## solid Dy(hfac)3(C4H6N2)2 (C4H6N2 has SMILES Cn1ccnc1), molecular crystal, space group C2/c, 2 formula units per primitive cell, an ordered model of a disordered crystal
rev-vdW-DF2 results
remark: this method missed its lab check on differences between like compounds; the volume may be wrong, to judge by measurements
change in zero-point energy on sublimation: -6.6 kJ/mol

## zinc indium gallium oxide ZnInGaO<sub>4</sub> (space group R3m), Sr substituting for In, ordered approximant, net defect charge -1 e, 1×10²⁶ defects/m³, e-ph scattering omitted
r2SCAN + T-matrix and Boltzmann transport results
remark: this method missed its lab check on dopants that give free carriers; the defect's scattering is probably a little low; the real, disordered material conducts heat much less well
mean phonon-defect scattering rate (0.5 THz): 0.0071 ns⁻¹
mean phonon-defect scattering rate (1 THz): 0.10 ns⁻¹
mean phonon-defect scattering rate (1.5 THz): 0.51 ns⁻¹
mean phonon-defect scattering rate (2 THz): 38 ns⁻¹
mean phonon-defect scattering rate (3 THz): 27 ns⁻¹
mean phonon-defect scattering rate (4 THz): 12 ns⁻¹